Computed values

DD-r²SCANH with spin-orbit coupling gives Mg2CdSe3 [C2/c] a calculated band gap Eg of 1.88 eV.